First-principles data

Task: estimate the RPBE//r2SCAN+rVV10 result for a neutral In atom on Ga's site in clean (10-10) surface of GaN strained in-plane by +3.0% (periodic surface cell, 1.40 nm²) (remark: r2SCAN+rVV10 missed its lab check).
Answer: surface segregation energy referenced to layer 6, negative if favored -0.20 eV, 6th-to-2nd-layer segregation energy, negative when segregation is favoured -0.02 eV, E_seg(6→3), negative = favourable -0.13 eV and ΔE_seg (L6 → L4), <0 favourable -0.01 eV

Q: What does r2SCAN+rVV10//rev-vdW-DF2 give for Si-terminated IrSi(011) slab (axes b < a < c) carrying adsorbed BN (remark: the same calculation in rev-vdW-DF2 missed its lab check)?
A: The formation energy relative to BH3(g), NH3(g) and H2(g) is -0.74 eV.

Task: estimate the r2SCAN with HSE06 band edges result for S_O in rhombohedral IGZO (ZnInGaO4) (space group R3m) (Wyckoff 3a site with 1 Ga + 3 Zn neighbours, mean distance 1.98 Å, under the most favourable growth conditions, Δμ_S = -0.54 eV and Δμ_O = -1.85 eV relative to the elemental phases) (remark: not checked against measurements).
Answer: formation energy at the VBM for charge state +2 -0.47 eV, formation energy at the VBM for charge state +1 0.37 eV, formation energy at the VBM for charge state 0 1.32 eV and formation energy with the Fermi level at midgap 1.32 eV

Task: estimate the DFT (PBEsol) result for the step running along the [1-11] direction on the (110) facet of moly disilicide (MoSi2) (C11b structure, unreconstructed, one layer high, from the vicinal (4 3 -1) surface with terraces 13.7 Å wide, third lowest-energy edge termination in PBEsol at midway chemical potentials, whose least coordinated atom is Mo with 5 neighbours, with 1 fewer Si atom per period than the crystal and its terraces would have, mean over the Mo atoms with 8 neighbours within 3.13 Å).
Answer: outward relaxation perpendicular to the vicinal surface relative to the bulk-terminated position -0.08 Å, average relative bond-length change Δd/d_bulk -0.8 % and centroid of the occupied d-projected DOS with respect to EF -2.33 eV

Q: What does one-shot HSE06 on r2SCAN+rVV10 orbitals and geometries give for a Pca2_1 Hf0.5Zr0.5O2 (011) slab in vacuum (8 cation layers) (polar axis c, Hf and Zr in alternate planes, at -1.5% biaxial strain, bare, faces named by its polarization as cut) (remark: not checked against measurements; the film left that phase as it relaxed, and what it became depends on the search; the k-mesh can miss a band edge)?
A: The ionisation energy of the positively polarised face is 6.82 eV, the ionisation energy at the polarisation's negative face is 6.82 eV, the electron affinity (positive polarization face) is 1.58 eV, the EA of the negatively polarized surface is 1.58 eV and the computed E_gap (counting any surface states) is 5.2 eV.

Task: estimate the optB88-vdW//rev-vdW-DF2 result for HBr adsorbed on the Mo/N-terminated (001) surface of β-Mo2N (remark: the same calculation in rev-vdW-DF2 missed its lab check; some starts fell apart, so it may be short-lived).
Answer: adsorption energy ΔE_ads (exothermic negative) -0.58 eV

Q: What does r2SCAN+rVV10 give for an initially bare In2O3(111) slab in the bixbyite structure with 6.8 O/nm² removed and 2 F added in place of each (1.78 nm^2 surface supercell) (remark: a rebuilt layer, which a real surface needn't reach)?
A: The broken back-bond count per simulation cell is 3.

Q: What does DFT (PBEsol) give for wurtzite AlN with Mg on 16.7% of the cation sites and Ti on 16.7% of the cation sites ((0001) film at +1% biaxial strain, one quasi-random Al32Mg8Ti8N48 cell) (remark: not checked against measurements)?
A: The ε⊥(0) relative to c at fixed strain is 10.13 and the ε∥(0) for E ∥ c at fixed strain is 13.21.

Q: What does DD-RSH-CAM give for Rh_W in tungstenite (tungsten disulphide) (space group P63/mmc)?
A: The emission FWHM at 300 K for electron capture in charge state 0 is 0.19 eV.

Task: estimate the r2SCAN+SOC + Boltzmann transport with a constant relaxation time result for hexagonal SrAlGe (strontium aluminum germanide) (space group P-6m2) (r2SCAN-relaxed structure) (remark: the same calculation in r2SCAN missed its lab check on Hall coefficients for a constant mean free path; the lattice has imaginary phonons at 295 K in one or more functionals; the mean Hall coefficient's sign depends on the scattering that is assumed).
Answer: low-field ordinary Hall constant at 295 K for a field applied along the a direction (positive if hole-like) 0.593 ×10⁻¹⁰ m³/C, ordinary Hall resistivity per unit field ρH/B at 295 K for weak B along c (negative for electron-like conduction) -0.366 ×10⁻¹⁰ m³/C and direction-averaged ordinary low-field Hall coefficient RH at 295 K (negative for electrons) 0.273 ×10⁻¹⁰ m³/C

Q: What does ωB97M-V//ωB97X-D3(BJ) give for gaseous AlMe(NMe2) (name: (dimethylamido)(methyl)aluminium) (remark: not checked against measurements)?
A: The VIE is 7.00 eV, the adiabatic IP is 6.11 eV, the vertical first electron affinity is 0.72 eV, the electron affinity (adiabatic) is 1.08 eV and the vertical detachment energy of the anion is 1.31 eV.

Q: What does rev-vdW-DF2 give for β-triniobium octabromide (remark: not checked against measurements; open d shells are described poorly without a U)?
A: The formation energy per atom (from solid Nb and Br₂ gas) is -1.2 eV atom⁻¹.

Q: What does rev-vdW-DF2 give for the band of the symmetric C-H stretch of CH3 bonded to Si (3 modes per cell) at the reacting site after the step O-H* + SiMe3(NMe2) → O-SiMe3* + HNMe2 on dried a-SiO2 surface (strained, exposed Si, 1.4 free OH nm⁻²) (supercell cross-section 1.5 nm²) (remark: one small patch, and a learned potential made the glass; the product may have lower forms)?
A: The avg. bond length (stretching bonds) is 1.103 Å.

Task: estimate the rev-vdW-DF2 result for Ru(C2H5)Cp(CO)2 adsorbed on Ru(10-15) precovered with 8.9 NH per nm² (cell cross-section 1.69 nm^2) (remark: this method missed its lab check on clean surfaces).
Answer: adsorption energy ΔE_ads (exothermic negative) -1.63 eV

Q: What does transition-state theory on HSE06-D3(BJ)//r2SCAN+rVV10 give for the reaction RuO4 → RuO4* (in which the surface's Si-N bond parts) at a full inhibitor layer of pivalic acid (bound by tBuCOOH + NH2* → C5H9O2* + NH3; 3.4 per nm²), less one molecule per cell, on amorphous Si3N4 surface with 4.3 NH2 nm⁻² and 4.3 NH nm⁻² (10 Pa gas pressure, 1.16 nm² cell) (remark: not checked against measurements; from a constrained structure, not a true saddle; its edge-sharing tetrahedra may be unusually reactive; one patch of a glass that a learned potential made; the slab has a lower form; with estimated vibrations)?
A: The common logarithm of the forward reaction rate coefficient (per second, from the adsorbed state) at 250 °C is -48.1.

Q: What does DFT (r2SCAN) give for hexagonal Zr5RuSb3 (zirconium ruthenium antimonide) (space group P63/mcm)?
A: The cell parameter a is 8.692 Å and the c is 5.869 Å.

Task: estimate the PBEsol ΔSCF on HSE06 geometries result for a Si atom (bonded to 2 O at 1.62 to 1.66 Å and 2 Si at 2.43 to 2.48 Å; 4.4 Å from the defect's centre; 0.5 Å into the Si from the interface) at interstitial H (charge +1; 0.9 Å into the Si from the interface) in a stack of Si(001)–Si4O5N2 interface (remark: atoms' shifts narrowly missed their lab check; one small model of the interface; the frozen core made Si's shifts 12% too large in test molecules).
Answer: ΔEB(Si 2p) referenced to the mean EB inside the Si without the defect 2.17 eV, initial-state (IS) core-level shift ΔEIS of Si 2p, with the mean binding energy inside the defect-free silicon taken as zero 1.63 eV and core-hole relaxation contribution to the Si 2p photoelectron binding-energy shift, with zero at the mean line inside the defect-free silicon 0.54 eV

Task: estimate the PBEsol + Landauer transport result for the Σ29 (520)[001] symmetric tilt grain boundary in CsCl-type RuAl (remark: the same calculation in r2SCAN missed its lab check on pure metals' clean boundaries; a lower structure may exist; its magnetic state is unsure).
Answer: specific resistance of the spin-up channel 4.27 fΩ m² and specific resistance of the spin-down channel 4.27 fΩ m²

Task: estimate the DD-PBE0 result for an interstitial N2 molecule in amorphous In-Ga-Zn oxide (In:Ga:Zn = 2:3:1) (EF = EC, N2 gas reference) (remark: a learned potential made the glass; not checked against measurements; without dispersion).
Answer: SD of E_f over sites next to voids (q = 0) 0.50 eV

Q: What does LAK + Boltzmann transport with a constant mean free path give for orthorhombic ZrPtSi (zirconium platinum silicide) (space group Pnma) (relaxed using the r2SCAN functional, b the shortest axis and c the longest) (remark: not checked against measurements)?
A: The orbital contribution to the transverse MR ratio (3-axis avg., B·λ = 100 T·nm) is 4.1 %, the orbital contribution to the transverse MR ratio (3-axis avg., B·λ = 1000 T·nm) is 150 %, the longitudinal orbital MR (three-axis average, field × mean free path = 100 T nm) is 1.0 % and the longitudinal orbital MR (three-axis average, field × mean free path = 1000 T nm) is 17 %.

Q: What does LAK + Boltzmann transport with a constant mean free path give for 1212-type TlSr2CaCu2O7 (r2SCAN-relaxed structure) (remark: the same calculation in r2SCAN missed its lab check; a component's sign depends on the scattering that is assumed; so anisotropic that a polycrystal's value can lie far from the mean; numerically unsure, as it hardly conducts in one direction)?
A: The low-field ordinary Hall constant at 295 K for a field applied along the a direction (positive if hole-like) is -15.2 ×10⁻¹⁰ m³/C, the ordinary Hall resistivity per unit field ρH/B at 295 K for weak B along c (negative for electron-like conduction) is -0.585 ×10⁻¹⁰ m³/C and the direction-averaged ordinary low-field Hall coefficient RH at 295 K (negative for electrons) is -10.3 ×10⁻¹⁰ m³/C.

Task: estimate the DFT (r2SCAN) result for the N dopant at the O site of amorphous Ga-Zn-O with cation ratio Ga:Zn = 1:2 (4-fold O site, pre-defect Zn–O distances 1.90/1.92/1.95/2.04 Å) (remark: a learned potential made the glass; not checked against measurements, and a related check on crystals missed; the RPA puts such levels lower in energy; one site in one model).
Answer: E_CBM - E(+1/-1) 1.12 eV

Q: What does DFT (r2SCAN) give for L12 ZrRh3 (remark: not checked against measurements)?
A: The squared Drude plasma energy is 37.9 eV².

Q: What does r2SCAN+rVV10//rev-vdW-DF2 give for the reaction Ti(CH3)* → Ti* + CH3* on Si-terminated C49-TiSi2(021) (axes a < c < b) (remark: the same calculation in rev-vdW-DF2 missed its lab check)?
A: The intrinsic activation energy of the surface step, from the adsorbed reactant is 1.23 eV.

Task: estimate the r2SCAN+SOC + Boltzmann transport with a constant mean free path result for ScRu2 (space group P63/mmc) (r2SCAN structure) (remark: the same calculation in r2SCAN missed its lab check; a component's sign depends on the scattering that is assumed; so anisotropic that a polycrystal's value can lie far from the mean).
Answer: low-field ordinary Hall constant at 295 K for a field applied along the a direction (positive if hole-like) 1.97 ×10⁻¹⁰ m³/C, ordinary Hall resistivity per unit field ρH/B at 295 K for weak B along c (negative for electron-like conduction) -1.49 ×10⁻¹⁰ m³/C and direction-averaged ordinary low-field Hall coefficient RH at 295 K (negative for electrons) 0.817 ×10⁻¹⁰ m³/C

Task: estimate the DFT (r2SCAN) result for orthorhombic YCd3 intermetallic (space group Cmcm) (r²SCAN meta-GGA geometry, axes labelled b, a, c from longest to shortest).
Answer: ρλ along the a axis at constant λ 19.7 ×10⁻¹⁶ Ω m², resistivity–mean free path product for transport along b, constant-λ approximation 17.7 ×10⁻¹⁶ Ω m², c-axis ρ₀λ figure of merit in the constant-mean-free-path approximation 11.9 ×10⁻¹⁶ Ω m² and product of bulk resistivity and electron mean free path ρ0λ (constant λ, conductivity averaged over directions) 15.7 ×10⁻¹⁶ Ω m²

Task: estimate the r2SCAN+rVV10 result for magnesium- and zirconium-codoped wurtzite GaN, with 16.7% and 16.7% of cation sites occupied, respectively (no applied stress, one SQS realization with cell contents Ga32Mg8Zr8N48).
Answer: ECN of N 3.9 and d_mean(N), bond length 1.988 Å

Q: What does CCSD(T)//ωB97X-D3(BJ) give for the gas-phase dissociative ionization e⁻ + isoprene → CH3C(CH2)CCH2 + H⁺ + 2 e⁻ (parent molecule: 2-methyl-1,3-butadiene)?
A: The thermochemical threshold Eth(0 K) is 17.96 eV.

Task: estimate the ωB97M-V without VV10//ωB97X-D3(BJ) result for gaseous SiOClBr (name: bromochlorooxosilicon).
Answer: molecular dipole moment 3.38 D

Q: What does r2SCAN ΔSCF on r2SCAN+rVV10 geometries give for a Cl atom (in Cl3Hf; bonded to Hf, and to Hf of the surface; accepting an H bond from N) of the adsorbed product of the step N-H* + HfCl4 → N-HfCl3* + HCl on amine-functionalized monoclinic HfO2(001) bearing 3.8 bridging NH2 and 3.8 bridging OH groups per square nanometer (surface coverage 0.95 nm⁻²) (remark: its lab check passed, but had no case like this; the surface is metastable, as it has a lower form; the product may have lower forms)?
A: The Cl 2p3/2 BE (vs. E_vac of the adsorbate-free surface, one-point calibration to experiment) is 203.14 eV.

Task: estimate the r2SCAN on r2SCAN+rVV10 geometries result for the reaction Si-O + NH3 → Si-NH2 + H-O of one molecule with one Si-O bond in amorphous Al2SiO5 network (at the bond giving the lowest saddle point located) (remark: barely checked against measurements; a learned potential made the glass; probably about 0.2 eV too low, to judge by coupled cluster on molecules; the search is unsure in glasses with a metal; the attacked bond doesn't fully break; includes the molecule's move from another atom, where it may react more easily).
Answer: ΔE‡ relative to the molecule's lowest minimum beside the bond 1.22 eV

Task: estimate the ωB97M-V//ωB97X-D3(BJ) result for gaseous LuI3 (name: lutetium triiodide) (remark: not checked against measurements).
Answer: VIE 9.65 eV, adiabatic IP 9.19 eV and electron affinity (adiabatic) 1.69 eV